crystal & space group & case & functional & remark & ΔE$_{sub}$ [eV] \\
\hline
Ti$_{6}$MnIn$_{2}$ & P$\bar{6}$2m & mercury atom occupying an indium lattice site (Hg$_\text{In}$), 1 in every 6 substituted & DFT (LDA) & doubtful: it includes the strain energy of another functional's geometry & 0.2 \\